Relaxed structures from a DFT study of the reaction MoOCl4 → MoOCl3* + Cl* (dissociative adsorption) on bare Pt(111)

They can include metastable forms and reference structures, such as a clean host or a free molecule. Learned potentials proposed many of the starting structures, and made any amorphous part.

A slab (Cl4MoOPt64, net moment 1.7 μB), relaxed in r2SCAN+rVV10 with the first 32 atoms held:
70
Lattice="11.1024 0 0 -5.5512 9.615 0 0 0 25" pbc="T T F"
Pt 0 1.602 6
Pt 2.776 1.602 6
Pt 5.551 1.602 6
Pt 8.327 1.602 6
Pt -1.388 4.006 6
Pt 1.388 4.006 6
Pt 4.163 4.006 6
Pt 6.939 4.006 6
Pt -2.776 6.41 6
Pt 0 6.41 6
Pt 2.776 6.41 6
Pt 5.551 6.41 6
Pt -4.163 8.814 6
Pt -1.388 8.814 6
Pt 1.388 8.814 6
Pt 4.163 8.814 6
Pt 1.388 0.801 8.266
Pt 4.163 0.801 8.266
Pt 6.939 0.801 8.266
Pt 9.715 0.801 8.266
Pt 0 3.205 8.266
Pt 2.776 3.205 8.266
Pt 5.551 3.205 8.266
Pt 8.327 3.205 8.266
Pt -1.388 5.609 8.266
Pt 1.388 5.609 8.266
Pt 4.163 5.609 8.266
Pt 6.939 5.609 8.266
Pt -2.776 8.012 8.266
Pt 0 8.012 8.266
Pt 2.776 8.012 8.266
Pt 5.551 8.012 8.266
Pt -0.01 0.043 10.491
Pt 2.786 0.043 10.492
Pt 5.554 0.021 10.488
Pt 8.324 0.021 10.488
Pt 1.388 2.45 10.505
Pt 6.939 2.439 10.492
Pt -1.389 2.451 10.516
Pt 4.164 2.451 10.516
Pt -2.782 4.837 10.541
Pt -0.023 4.838 10.546
Pt 2.798 4.838 10.546
Pt 5.557 4.837 10.541
Pt -4.164 7.244 10.501
Pt 1.388 7.229 10.489
Pt -1.419 7.227 10.554
Pt 4.195 7.227 10.556
Pt -4.164 8.984 12.744
Pt 0.007 1.702 12.787
Pt 2.767 1.702 12.787
Pt 5.552 1.652 12.758
Pt 8.325 1.652 12.758
Pt 6.938 4.026 12.824
Pt 1.388 4.105 12.799
Pt 0.035 6.531 12.808
Pt 2.74 6.531 12.809
Pt -2.728 6.594 12.821
Pt 5.503 6.594 12.822
Pt 1.388 8.899 12.798
Pt -1.365 8.95 12.799
Pt 4.14 8.95 12.799
Pt -1.378 4.108 12.873
Pt 4.153 4.108 12.873
Cl 6.938 6.542 14.805
Cl -1.779 4.013 15.241
Cl 4.55 4.007 15.241
Mo 6.937 3.559 15.361
O 6.939 1.918 15.597
Cl 6.936 4.503 17.461

A slab (Cl4MoOPt64, net moment 1.6 μB), relaxed in r2SCAN+rVV10 with the first 32 atoms held:
70
Lattice="11.1024 0 0 -5.5512 9.615 0 0 0 25" pbc="T T F"
Pt 0 1.602 6
Pt 2.776 1.602 6
Pt 5.551 1.602 6
Pt 8.327 1.602 6
Pt -1.388 4.006 6
Pt 1.388 4.006 6
Pt 4.163 4.006 6
Pt 6.939 4.006 6
Pt -2.776 6.41 6
Pt 0 6.41 6
Pt 2.776 6.41 6
Pt 5.551 6.41 6
Pt -4.163 8.814 6
Pt -1.388 8.814 6
Pt 1.388 8.814 6
Pt 4.163 8.814 6
Pt 1.388 0.801 8.266
Pt 4.163 0.801 8.266
Pt 6.939 0.801 8.266
Pt 9.715 0.801 8.266
Pt 0 3.205 8.266
Pt 2.776 3.205 8.266
Pt 5.551 3.205 8.266
Pt 8.327 3.205 8.266
Pt -1.388 5.609 8.266
Pt 1.388 5.609 8.266
Pt 4.163 5.609 8.266
Pt 6.939 5.609 8.266
Pt -2.776 8.012 8.266
Pt 0 8.012 8.266
Pt 2.776 8.012 8.266
Pt 5.551 8.012 8.266
Pt 5.548 0.014 10.489
Pt 11.098 0 10.506
Pt 1.392 2.41 10.502
Pt 4.168 2.421 10.524
Pt 6.928 2.414 10.514
Pt 9.704 2.419 10.523
Pt -0.023 4.802 10.53
Pt 2.794 4.794 10.531
Pt 8.314 4.796 10.528
Pt -4.165 7.217 10.499
Pt -1.386 7.218 10.496
Pt 1.379 7.21 10.487
Pt 4.16 7.209 10.508
Pt -2.798 9.608 10.536
Pt 2.795 9.604 10.531
Pt 5.558 4.83 10.563
Pt -2.748 6.429 12.747
Pt 0.002 1.626 12.753
Pt 2.786 1.63 12.796
Pt 5.544 1.572 12.798
Pt 8.284 1.607 12.787
Pt 1.37 4.018 12.794
Pt 5.552 6.33 12.762
Pt -0.001 6.43 12.797
Pt 2.719 6.419 12.759
Pt -1.355 8.824 12.8
Pt 1.337 8.816 12.798
Pt -4.069 8.881 12.791
Pt 4.056 8.873 12.79
Pt -1.386 4.018 12.874
Pt 4.13 3.983 12.889
Pt 6.947 3.976 12.89
Cl 5.535 8.024 14.564
Cl 4.512 4.027 15.257
Cl -1.752 4.055 15.253
Mo 6.937 3.713 15.39
O 6.942 2.146 15.933
Cl 6.925 5.354 16.991

A slab (Cl4MoOPt64), relaxed in r2SCAN+rVV10 with the first 32 atoms held:
70
Lattice="11.1024 0 0 -5.5512 9.615 0 0 0 25" pbc="T T F"
Pt 0 1.603 6
Pt 2.776 1.603 6
Pt 5.551 1.603 6
Pt 8.327 1.603 6
Pt -1.388 4.006 6
Pt 1.388 4.006 6
Pt 4.163 4.006 6
Pt 6.939 4.006 6
Pt -2.776 6.41 6
Pt 0 6.41 6
Pt 2.776 6.41 6
Pt 5.551 6.41 6
Pt -4.163 8.814 6
Pt -1.388 8.814 6
Pt 1.388 8.814 6
Pt 4.163 8.814 6
Pt 1.388 0.801 8.266
Pt 4.163 0.801 8.266
Pt 6.939 0.801 8.266
Pt 9.715 0.801 8.266
Pt 0 3.205 8.266
Pt 2.776 3.205 8.266
Pt 5.551 3.205 8.266
Pt 8.327 3.205 8.266
Pt -1.388 5.609 8.266
Pt 1.388 5.609 8.266
Pt 4.163 5.609 8.266
Pt 6.939 5.609 8.266
Pt -2.776 8.012 8.266
Pt 0 8.012 8.266
Pt 2.776 8.012 8.266
Pt 5.551 8.012 8.266
Pt 0.001 0.019 10.493
Pt 2.787 0.017 10.498
Pt 5.556 0.002 10.482
Pt 8.33 0.029 10.515
Pt 1.394 2.419 10.502
Pt 4.172 2.434 10.519
Pt 6.95 2.423 10.512
Pt 0.006 4.802 10.523
Pt 5.57 4.822 10.502
Pt -4.146 7.225 10.497
Pt 1.396 7.208 10.482
Pt 4.164 7.233 10.487
Pt 9.702 2.42 10.571
Pt -2.747 4.825 10.551
Pt 2.821 4.81 10.558
Pt -1.397 7.205 10.553
Pt 5.538 1.591 12.737
Pt 5.54 6.486 12.73
Pt 0.058 1.618 12.789
Pt 2.793 1.627 12.79
Pt 1.442 4.036 12.789
Pt 6.962 4.042 12.794
Pt 0.066 6.458 12.791
Pt 2.791 6.463 12.798
Pt 1.395 8.812 12.769
Pt 4.187 8.845 12.785
Pt -4.155 8.88 12.77
Pt -1.362 8.861 12.79
Pt 8.333 1.602 12.852
Pt -1.307 4.047 12.885
Pt 4.22 4.051 12.902
Pt -2.752 6.501 12.858
Cl 7.712 1.616 15.189
Cl 4.928 4.003 15.173
Cl -3.356 6.443 15.177
Cl -1.156 4.015 15.326
Mo 7.561 4.026 15.379
O 7.16 4.065 16.996

A slab (Cl4MoOPt64, net moment 0.6 μB), relaxed in r2SCAN+rVV10 with the first 32 atoms held:
70
Lattice="11.1024 0 0 -5.5512 9.615 0 0 0 25" pbc="T T F"
Pt 0 1.603 6
Pt 2.776 1.603 6
Pt 5.551 1.603 6
Pt 8.327 1.603 6
Pt -1.388 4.006 6
Pt 1.388 4.006 6
Pt 4.163 4.006 6
Pt 6.939 4.006 6
Pt -2.776 6.41 6
Pt 0 6.41 6
Pt 2.776 6.41 6
Pt 5.551 6.41 6
Pt -4.163 8.814 6
Pt -1.388 8.814 6
Pt 1.388 8.814 6
Pt 4.163 8.814 6
Pt 1.388 0.801 8.266
Pt 4.163 0.801 8.266
Pt 6.939 0.801 8.266
Pt 9.715 0.801 8.266
Pt 0 3.205 8.266
Pt 2.776 3.205 8.266
Pt 5.551 3.205 8.266
Pt 8.327 3.205 8.266
Pt -1.388 5.609 8.266
Pt 1.388 5.609 8.266
Pt 4.163 5.609 8.266
Pt 6.939 5.609 8.266
Pt -2.776 8.012 8.266
Pt 0 8.012 8.266
Pt 2.776 8.012 8.266
Pt 5.551 8.012 8.266
Pt 0 0.015 10.492
Pt 2.788 0.015 10.497
Pt 8.33 0.028 10.517
Pt 1.394 2.416 10.502
Pt 4.172 2.433 10.519
Pt 6.952 2.419 10.509
Pt 0.005 4.799 10.522
Pt 5.571 4.815 10.505
Pt -4.147 7.222 10.496
Pt 1.396 7.204 10.481
Pt 4.165 7.229 10.486
Pt 0.006 9.613 10.483
Pt 9.702 2.419 10.572
Pt -2.748 4.823 10.554
Pt 2.821 4.807 10.557
Pt -1.397 7.202 10.552
Pt 5.541 1.584 12.736
Pt 5.543 6.472 12.728
Pt 0.059 1.611 12.786
Pt 2.797 1.62 12.788
Pt 1.443 4.028 12.788
Pt 6.966 4.031 12.804
Pt 0.065 6.45 12.789
Pt 2.793 6.452 12.797
Pt 1.396 8.803 12.769
Pt 4.189 8.835 12.783
Pt -4.155 8.872 12.766
Pt -1.362 8.852 12.79
Pt 8.332 1.588 12.854
Pt -1.307 4.038 12.888
Pt 4.226 4.041 12.908
Pt -2.753 6.492 12.863
Cl 7.77 1.608 15.2
Cl 4.912 4.032 15.187
Cl -3.344 6.462 15.204
Cl -1.14 4.042 15.338
Mo 7.574 4.039 15.372
O 7.165 4.019 16.991

A slab (Cl4MoOPt64), relaxed in r2SCAN+rVV10 with the first 32 atoms held:
70
Lattice="11.1024 0 0 -5.5512 9.615 0 0 0 25" pbc="T T F"
Pt 0 1.603 6
Pt 2.776 1.603 6
Pt 5.551 1.603 6
Pt 8.327 1.603 6
Pt -1.388 4.006 6
Pt 1.388 4.006 6
Pt 4.163 4.006 6
Pt 6.939 4.006 6
Pt -2.776 6.41 6
Pt 0 6.41 6
Pt 2.776 6.41 6
Pt 5.551 6.41 6
Pt -4.163 8.814 6
Pt -1.388 8.814 6
Pt 1.388 8.814 6
Pt 4.163 8.814 6
Pt 1.388 0.801 8.266
Pt 4.163 0.801 8.266
Pt 6.939 0.801 8.266
Pt 9.715 0.801 8.266
Pt 0 3.205 8.266
Pt 2.776 3.205 8.266
Pt 5.551 3.205 8.266
Pt 8.327 3.205 8.266
Pt -1.388 5.609 8.266
Pt 1.388 5.609 8.266
Pt 4.163 5.609 8.266
Pt 6.939 5.609 8.266
Pt -2.776 8.012 8.266
Pt 0 8.012 8.266
Pt 2.776 8.012 8.266
Pt 5.551 8.012 8.266
Pt -0.003 0.014 10.488
Pt 2.778 0.014 10.488
Pt 5.563 0.022 10.55
Pt 8.315 0.022 10.55
Pt 1.388 2.435 10.479
Pt 4.183 2.415 10.499
Pt 9.695 2.414 10.499
Pt -0.002 4.829 10.486
Pt 2.777 4.829 10.486
Pt 5.572 4.804 10.534
Pt 8.305 4.804 10.533
Pt -4.163 7.219 10.501
Pt -1.386 7.221 10.491
Pt 4.162 7.221 10.491
Pt 1.388 7.251 10.525
Pt 6.939 2.393 10.647
Pt 0.046 1.649 12.736
Pt 2.73 1.649 12.736
Pt -1.344 4.081 12.762
Pt 1.388 4.065 12.789
Pt 4.12 4.081 12.762
Pt -0.008 6.439 12.786
Pt 2.784 6.439 12.786
Pt -2.765 6.476 12.789
Pt 5.541 6.476 12.789
Pt -4.164 8.846 12.781
Pt -1.427 8.827 12.764
Pt 4.202 8.828 12.764
Pt 5.494 1.667 12.9
Pt 8.384 1.667 12.901
Pt 6.939 4.114 12.898
Pt 1.387 8.832 12.87
Cl 4.603 1.633 15.204
Cl 9.276 1.631 15.205
Cl 6.94 4.03 15.292
Cl 1.391 8.855 15.27
Mo 6.939 1.631 15.656
O 6.939 1.622 17.309

A slab (Cl4MoOPt64, net moment 2.2 μB), relaxed in r2SCAN+rVV10 with the first 32 atoms held:
70
Lattice="11.1024 0 0 -5.5512 9.615 0 0 0 25" pbc="T T F"
Pt 0 1.603 6
Pt 2.776 1.603 6
Pt 5.551 1.603 6
Pt 8.327 1.603 6
Pt -1.388 4.006 6
Pt 1.388 4.006 6
Pt 4.163 4.006 6
Pt 6.939 4.006 6
Pt -2.776 6.41 6
Pt 0 6.41 6
Pt 2.776 6.41 6
Pt 5.551 6.41 6
Pt -4.163 8.814 6
Pt -1.388 8.814 6
Pt 1.388 8.814 6
Pt 4.163 8.814 6
Pt 1.388 0.801 8.266
Pt 4.163 0.801 8.266
Pt 6.939 0.801 8.266
Pt 9.715 0.801 8.266
Pt 0 3.205 8.266
Pt 2.776 3.205 8.266
Pt 5.551 3.205 8.266
Pt 8.327 3.205 8.266
Pt -1.388 5.609 8.266
Pt 1.388 5.609 8.266
Pt 4.163 5.609 8.266
Pt 6.939 5.609 8.266
Pt -2.776 8.012 8.266
Pt 0 8.012 8.266
Pt 2.776 8.012 8.266
Pt 5.551 8.012 8.266
Pt -0.002 0.013 10.488
Pt 2.778 0.013 10.488
Pt 1.388 2.432 10.48
Pt 4.186 2.409 10.503
Pt 9.693 2.409 10.503
Pt 0 4.826 10.484
Pt 2.777 4.826 10.484
Pt 5.573 4.801 10.531
Pt 8.306 4.801 10.531
Pt -4.163 7.217 10.5
Pt -1.386 7.217 10.489
Pt 4.162 7.217 10.489
Pt 1.388 7.251 10.525
Pt 5.563 0.022 10.551
Pt 8.316 0.022 10.551
Pt 6.939 2.391 10.657
Pt 0.043 1.643 12.738
Pt 2.734 1.643 12.738
Pt -1.344 4.076 12.758
Pt 1.389 4.058 12.788
Pt 4.122 4.075 12.758
Pt -0.007 6.433 12.784
Pt 2.785 6.433 12.784
Pt -2.764 6.47 12.786
Pt 5.542 6.47 12.786
Pt -4.162 8.842 12.78
Pt -1.424 8.822 12.759
Pt 4.202 8.822 12.76
Pt 5.502 1.663 12.921
Pt 8.38 1.663 12.921
Pt 6.941 4.112 12.902
Pt 1.389 8.82 12.871
Cl 4.588 1.626 15.232
Cl 9.29 1.626 15.233
Cl 6.938 4.039 15.308
Cl 1.39 8.846 15.283
Mo 6.939 1.632 15.613
O 6.939 1.625 17.272

A slab (Cl4MoOPt64), relaxed in r2SCAN+rVV10 with the first 32 atoms held:
70
Lattice="11.1024 0 0 -5.5512 9.615 0 0 0 25" pbc="T T F"
Pt 0 1.603 6
Pt 2.776 1.603 6
Pt 5.551 1.603 6
Pt 8.327 1.603 6
Pt -1.388 4.006 6
Pt 1.388 4.006 6
Pt 4.163 4.006 6
Pt 6.939 4.006 6
Pt -2.776 6.41 6
Pt 0 6.41 6
Pt 2.776 6.41 6
Pt 5.551 6.41 6
Pt -4.163 8.814 6
Pt -1.388 8.814 6
Pt 1.388 8.814 6
Pt 4.163 8.814 6
Pt 1.388 0.801 8.266
Pt 4.163 0.801 8.266
Pt 6.939 0.801 8.266
Pt 9.715 0.801 8.266
Pt 0 3.205 8.266
Pt 2.776 3.205 8.266
Pt 5.551 3.205 8.266
Pt 8.327 3.205 8.266
Pt -1.388 5.609 8.266
Pt 1.388 5.609 8.266
Pt 4.163 5.609 8.266
Pt 6.939 5.609 8.266
Pt -2.776 8.012 8.266
Pt 0 8.012 8.266
Pt 2.776 8.012 8.266
Pt 5.551 8.012 8.266
Pt 2.781 0.007 10.489
Pt 5.568 0.014 10.503
Pt 8.33 0.022 10.514
Pt 11.101 0 10.486
Pt -1.382 2.419 10.518
Pt 1.401 2.419 10.498
Pt 4.185 2.414 10.504
Pt -2.77 4.819 10.5
Pt 0.018 4.815 10.532
Pt 5.571 4.801 10.53
Pt -1.368 7.22 10.503
Pt 4.148 7.203 10.483
Pt 6.932 7.219 10.485
Pt 6.971 2.424 10.586
Pt 2.764 4.801 10.551
Pt 1.374 7.204 10.558
Pt 0.04 1.581 12.726
Pt -2.794 6.485 12.725
Pt 2.817 1.603 12.771
Pt 5.557 1.606 12.802
Pt 4.187 4.021 12.798
Pt -1.384 4.051 12.8
Pt 2.82 6.436 12.811
Pt 5.546 6.45 12.778
Pt -4.146 8.837 12.779
Pt 1.411 8.84 12.794
Pt 4.186 8.8 12.773
Pt -1.378 8.861 12.774
Pt 8.365 1.59 12.878
Pt 1.434 4 12.88
Pt 6.958 4.05 12.869
Pt 0.012 6.453 12.862
Cl 7.351 4.33 15.181
Cl -0.466 6.262 15.165
Cl 9.207 1.609 15.285
Cl 1.022 3.326 15.272
Mo -1.286 3.898 15.465
O -1.526 4.343 17.054

A slab (Cl4MoOPt64, net moment 0.5 μB), relaxed in r2SCAN+rVV10 with the first 32 atoms held:
70
Lattice="11.1024 0 0 -5.5512 9.615 0 0 0 25" pbc="T T F"
Pt 0 1.603 6
Pt 2.776 1.603 6
Pt 5.551 1.603 6
Pt 8.327 1.603 6
Pt -1.388 4.006 6
Pt 1.388 4.006 6
Pt 4.163 4.006 6
Pt 6.939 4.006 6
Pt -2.776 6.41 6
Pt 0 6.41 6
Pt 2.776 6.41 6
Pt 5.551 6.41 6
Pt -4.163 8.814 6
Pt -1.388 8.814 6
Pt 1.388 8.814 6
Pt 4.163 8.814 6
Pt 1.388 0.801 8.266
Pt 4.163 0.801 8.266
Pt 6.939 0.801 8.266
Pt 9.715 0.801 8.266
Pt 0 3.205 8.266
Pt 2.776 3.205 8.266
Pt 5.551 3.205 8.266
Pt 8.327 3.205 8.266
Pt -1.388 5.609 8.266
Pt 1.388 5.609 8.266
Pt 4.163 5.609 8.266
Pt 6.939 5.609 8.266
Pt -2.776 8.012 8.266
Pt 0 8.012 8.266
Pt 2.776 8.012 8.266
Pt 5.551 8.012 8.266
Pt 2.784 0.007 10.489
Pt 5.571 0.015 10.503
Pt 8.333 0.024 10.515
Pt -1.378 2.421 10.514
Pt 1.405 2.418 10.495
Pt 4.187 2.414 10.504
Pt -2.766 4.818 10.502
Pt 0.018 4.816 10.535
Pt 5.575 4.8 10.527
Pt -4.167 7.218 10.485
Pt -1.367 7.221 10.5
Pt 4.149 7.204 10.483
Pt -5.55 9.614 10.485
Pt 6.975 2.425 10.588
Pt 2.766 4.801 10.552
Pt 1.374 7.204 10.56
Pt 0.049 1.578 12.722
Pt -2.783 6.485 12.723
Pt 2.824 1.602 12.77
Pt 5.566 1.609 12.802
Pt -1.374 4.045 12.811
Pt 4.195 4.021 12.797
Pt 2.825 6.438 12.812
Pt 5.551 6.452 12.777
Pt -4.138 8.837 12.78
Pt 1.418 8.841 12.796
Pt 4.195 8.8 12.774
Pt -1.369 8.862 12.772
Pt 8.38 1.592 12.874
Pt 1.438 3.998 12.872
Pt 6.962 4.059 12.876
Pt 0.021 6.455 12.871
Cl 7.359 4.423 15.199
Cl -0.531 6.295 15.184
Cl 9.111 1.623 15.29
Cl 1.045 3.392 15.274
Mo -1.302 3.923 15.452
O -1.47 4.247 17.084

A slab (Cl4MoOPt64), relaxed in r2SCAN+rVV10 with the first 32 atoms held:
70
Lattice="11.1024 0 0 -5.5512 9.615 0 0 0 25" pbc="T T F"
Pt 0 1.602 6
Pt 2.776 1.602 6
Pt 5.551 1.602 6
Pt 8.327 1.602 6
Pt -1.388 4.006 6
Pt 1.388 4.006 6
Pt 4.163 4.006 6
Pt 6.939 4.006 6
Pt -2.776 6.41 6
Pt 0 6.41 6
Pt 2.776 6.41 6
Pt 5.551 6.41 6
Pt -4.163 8.814 6
Pt -1.388 8.814 6
Pt 1.388 8.814 6
Pt 4.163 8.814 6
Pt 1.388 0.801 8.266
Pt 4.163 0.801 8.266
Pt 6.939 0.801 8.266
Pt 9.715 0.801 8.266
Pt 0 3.205 8.266
Pt 2.776 3.205 8.266
Pt 5.551 3.205 8.266
Pt 8.327 3.205 8.266
Pt -1.388 5.609 8.266
Pt 1.388 5.609 8.266
Pt 4.163 5.609 8.266
Pt 6.939 5.609 8.266
Pt -2.776 8.012 8.266
Pt 0 8.012 8.266
Pt 2.776 8.012 8.266
Pt 5.551 8.012 8.266
Pt -0.01 0.042 10.491
Pt 2.786 0.042 10.491
Pt 5.554 0.022 10.488
Pt 8.323 0.022 10.489
Pt 1.388 2.45 10.505
Pt 6.939 2.441 10.495
Pt -1.389 2.451 10.515
Pt 4.164 2.45 10.515
Pt -2.786 4.835 10.548
Pt -0.022 4.838 10.541
Pt 2.797 4.838 10.541
Pt 5.561 4.834 10.548
Pt -4.163 7.244 10.5
Pt 1.387 7.23 10.489
Pt -1.419 7.225 10.552
Pt 4.195 7.225 10.553
Pt -4.163 8.985 12.744
Pt 5.55 1.649 12.759
Pt 8.327 1.649 12.759
Pt 0.008 1.699 12.787
Pt 2.767 1.699 12.787
Pt 6.939 4.031 12.843
Pt 1.388 4.106 12.802
Pt 0.034 6.529 12.807
Pt 2.741 6.53 12.807
Pt -2.727 6.594 12.821
Pt 5.503 6.595 12.821
Pt -1.365 8.948 12.798
Pt 1.387 8.896 12.798
Pt 4.14 8.948 12.798
Pt -1.365 4.105 12.867
Pt 4.14 4.106 12.869
Cl 6.939 6.554 14.811
Cl -1.786 4.007 15.241
Cl 4.562 4.008 15.242
Mo 6.938 3.563 15.31
O 6.938 1.919 15.541
Cl 6.939 4.467 17.428

A slab (Cl4MoOPt64, net moment 1.7 μB), relaxed in r2SCAN+rVV10 with the first 32 atoms held:
70
Lattice="11.1024 0 0 -5.5512 9.615 0 0 0 25" pbc="T T F"
Pt 0 1.602 6
Pt 2.776 1.602 6
Pt 5.551 1.602 6
Pt 8.327 1.602 6
Pt -1.388 4.006 6
Pt 1.388 4.006 6
Pt 4.163 4.006 6
Pt 6.939 4.006 6
Pt -2.776 6.41 6
Pt 0 6.41 6
Pt 2.776 6.41 6
Pt 5.551 6.41 6
Pt -4.163 8.814 6
Pt -1.388 8.814 6
Pt 1.388 8.814 6
Pt 4.163 8.814 6
Pt 1.388 0.801 8.266
Pt 4.163 0.801 8.266
Pt 6.939 0.801 8.266
Pt 9.715 0.801 8.266
Pt 0 3.205 8.266
Pt 2.776 3.205 8.266
Pt 5.551 3.205 8.266
Pt 8.327 3.205 8.266
Pt -1.388 5.609 8.266
Pt 1.388 5.609 8.266
Pt 4.163 5.609 8.266
Pt 6.939 5.609 8.266
Pt -2.776 8.012 8.266
Pt 0 8.012 8.266
Pt 2.776 8.012 8.266
Pt 5.551 8.012 8.266
Pt -0.01 0.043 10.491
Pt 2.786 0.044 10.492
Pt 5.554 0.021 10.488
Pt 8.324 0.021 10.488
Pt 6.939 2.44 10.492
Pt -1.389 2.451 10.516
Pt 1.388 2.45 10.505
Pt 4.165 2.451 10.516
Pt -2.782 4.838 10.541
Pt -0.023 4.838 10.546
Pt 2.798 4.838 10.546
Pt 5.558 4.837 10.541
Pt -4.163 7.244 10.5
Pt 1.388 7.229 10.489
Pt -1.419 7.228 10.554
Pt 4.195 7.228 10.555
Pt -4.163 8.985 12.744
Pt 0.007 1.703 12.787
Pt 2.768 1.703 12.787
Pt 5.552 1.653 12.759
Pt 8.325 1.653 12.759
Pt 6.939 4.027 12.824
Pt 1.388 4.107 12.799
Pt 0.035 6.533 12.808
Pt 2.74 6.533 12.808
Pt -2.727 6.595 12.822
Pt 5.503 6.595 12.822
Pt 1.387 8.9 12.798
Pt -1.365 8.951 12.799
Pt 4.14 8.952 12.799
Pt -1.378 4.109 12.873
Pt 4.154 4.11 12.873
Cl 6.939 6.542 14.805
Cl -1.778 4.011 15.241
Cl 4.554 4.013 15.241
Mo 6.939 3.559 15.361
O 6.939 1.918 15.598
Cl 6.939 4.504 17.461

A slab (Cl4MoOPt64), relaxed in r2SCAN+rVV10 with the first 32 atoms held:
70
Lattice="11.1024 0 0 -5.5512 9.615 0 0 0 25" pbc="T T F"
Pt 0 1.603 6
Pt 2.776 1.603 6
Pt 5.551 1.603 6
Pt 8.327 1.603 6
Pt -1.388 4.006 6
Pt 1.388 4.006 6
Pt 4.163 4.006 6
Pt 6.939 4.006 6
Pt -2.776 6.41 6
Pt 0 6.41 6
Pt 2.776 6.41 6
Pt 5.551 6.41 6
Pt -4.163 8.814 6
Pt -1.388 8.814 6
Pt 1.388 8.814 6
Pt 4.163 8.814 6
Pt 1.388 0.801 8.266
Pt 4.163 0.801 8.266
Pt 6.939 0.801 8.266
Pt 9.715 0.801 8.266
Pt 0 3.205 8.266
Pt 2.776 3.205 8.266
Pt 5.551 3.205 8.266
Pt 8.327 3.205 8.266
Pt -1.388 5.609 8.266
Pt 1.388 5.609 8.266
Pt 4.163 5.609 8.266
Pt 6.939 5.609 8.266
Pt -2.776 8.012 8.266
Pt 0 8.012 8.266
Pt 2.776 8.012 8.266
Pt 5.551 8.012 8.266
Pt 5.542 0.028 10.533
Pt 8.328 0.009 10.488
Pt 11.096 0.009 10.485
Pt -1.385 2.445 10.529
Pt 1.374 2.426 10.508
Pt 4.158 2.412 10.506
Pt 6.935 2.407 10.5
Pt 5.548 4.82 10.499
Pt -4.14 7.205 10.515
Pt 1.36 7.213 10.502
Pt 4.152 7.226 10.478
Pt -2.785 9.611 10.487
Pt 0.003 4.826 10.574
Pt 2.771 4.803 10.561
Pt 8.326 4.798 10.576
Pt -1.389 7.191 10.556
Pt 2.743 1.58 12.749
Pt 5.539 1.509 12.789
Pt -0.025 1.562 12.783
Pt 8.338 1.575 12.771
Pt 4.075 4.086 12.772
Pt 6.992 4.056 12.752
Pt 2.775 6.492 12.782
Pt 5.497 6.479 12.752
Pt -1.437 8.836 12.786
Pt 1.42 8.829 12.779
Pt 4.156 8.839 12.811
Pt -4.212 8.86 12.798
Pt -1.408 3.953 12.931
Pt 1.372 3.992 12.866
Pt -2.845 6.506 12.871
Pt 0.013 6.494 12.9
Cl 5.536 3.226 14.582
Mo -0.972 4.746 15.18
Cl 1.226 3.725 15.267
Cl -2.893 6.237 15.259
Cl 0.268 6.8 15.393
O -1.633 3.716 16.308

A slab (Cl4MoOPt64, net moment 0.7 μB), relaxed in r2SCAN+rVV10 with the first 32 atoms held:
70
Lattice="11.1024 0 0 -5.5512 9.615 0 0 0 25" pbc="T T F"
Pt 0 1.603 6
Pt 2.776 1.603 6
Pt 5.551 1.603 6
Pt 8.327 1.603 6
Pt -1.388 4.006 6
Pt 1.388 4.006 6
Pt 4.163 4.006 6
Pt 6.939 4.006 6
Pt -2.776 6.41 6
Pt 0 6.41 6
Pt 2.776 6.41 6
Pt 5.551 6.41 6
Pt -4.163 8.814 6
Pt -1.388 8.814 6
Pt 1.388 8.814 6
Pt 4.163 8.814 6
Pt 1.388 0.801 8.266
Pt 4.163 0.801 8.266
Pt 6.939 0.801 8.266
Pt 9.715 0.801 8.266
Pt 0 3.205 8.266
Pt 2.776 3.205 8.266
Pt 5.551 3.205 8.266
Pt 8.327 3.205 8.266
Pt -1.388 5.609 8.266
Pt 1.388 5.609 8.266
Pt 4.163 5.609 8.266
Pt 6.939 5.609 8.266
Pt -2.776 8.012 8.266
Pt 0 8.012 8.266
Pt 2.776 8.012 8.266
Pt 5.551 8.012 8.266
Pt -0.003 0.012 10.487
Pt 5.548 0.029 10.534
Pt 8.331 0.011 10.49
Pt -1.383 2.447 10.526
Pt 1.377 2.428 10.508
Pt 4.163 2.413 10.504
Pt 6.941 2.409 10.5
Pt 5.553 4.819 10.498
Pt -4.135 7.208 10.513
Pt 1.362 7.214 10.504
Pt 4.155 7.228 10.478
Pt -2.779 9.611 10.485
Pt 0.006 4.829 10.582
Pt 2.777 4.804 10.565
Pt 8.325 4.8 10.568
Pt -1.386 7.19 10.557
Pt 2.751 1.581 12.742
Pt 5.515 6.478 12.746
Pt 5.55 1.513 12.788
Pt -0.018 1.572 12.785
Pt 8.355 1.587 12.773
Pt 4.085 4.087 12.77
Pt 7.01 4.055 12.753
Pt 2.787 6.496 12.782
Pt -1.424 8.836 12.786
Pt 1.431 8.834 12.78
Pt 4.169 8.843 12.808
Pt -4.195 8.856 12.791
Pt -1.385 3.971 12.938
Pt 1.369 3.996 12.868
Pt -2.812 6.486 12.871
Pt 0.03 6.494 12.913
Cl 5.532 3.225 14.576
Cl 1.264 3.728 15.246
Cl -2.935 6.226 15.244
Mo -0.946 4.785 15.259
Cl 0.267 6.844 15.419
O -1.541 3.818 16.473
